DFT results

formula; symmetry; system; functional; remark; nearest-neighbour distance of Cd at the site closest to the fault plane [Å]; nearest-neighbor distance of Cd far from the fault [Å]
titanium (Ti); P6_3/mmc, #194; Cd_Ti at the unstable stacking fault along the 1/3[-12-10] slip path on (10-10); DFT (r2SCAN); this method probably overstates the magnetism; 2.771; 2.902